monoclinic NiIr5 in Cm, No. 8; r²SCAN; sizes of spin moments (with spin-orbit coupling, Ni): 0.66 μB
triclinic C16H22Br2N2 in P-1, No. 2; r2SCAN+rVV10; mean Bader basin volume (C): 9.5 Å³; mean Bader basin volume (H): 6.1 Å³; mean Bader basin volume (N): 10.8 Å³; mean Bader basin volume (Br): 41.6 Å³
tetragonal La2MgAl in P4/mmm, No. 123; r²SCAN; plasma frequency: 2.76 eV; rms Fermi velocity: 3.05 ×10⁵ m/s; resistivity times mean free path: 23.0 ×10⁻¹⁶ Ω m²; lowest plasma frequency: 2.46 eV; highest plasma frequency: 3.27 eV; resistivity times mean free path along best axis: 17.3 ×10⁻¹⁶ Ω m²
monoclinic SrPt8P2 in C2/m, No. 12; r²SCAN; mean Bader charge (Sr): 1.44 e; mean Bader charge (Pt): -0.27 e; mean Bader charge (P): 0.35 e
monoclinic CsGeVI6 in C2, No. 5; r2SCAN+U+rVV10; other spins edge below the valence band top: 0.23 eV; other spins edge above the conduction band bottom: 1.62 eV
orthorhombic LaAu10Bi in Pmmm, No. 47; r²SCAN; plasma frequency: 3.99 eV; rms Fermi velocity: 5.85 ×10⁵ m/s; resistivity times mean free path: 19.6 ×10⁻¹⁶ Ω m²; lowest plasma frequency: 3.24 eV; highest plasma frequency: 5.04 eV; resistivity times mean free path along best axis: 13.6 ×10⁻¹⁶ Ω m²
orthorhombic Ca6Zn5Si in Cmmm, No. 65; r²SCAN; colour CIELAB (L*): 79; colour CIELAB (a*): 0.00; colour CIELAB (b*): 1; colour CIELAB (C*): 1
Cs2OsBr2F4 in Fmmm; r2SCAN+rVV10; electrons per atom (filled shells, F 2p): 5.6; band centre from the valence band top (filled shells, F 2p): -5.42 eV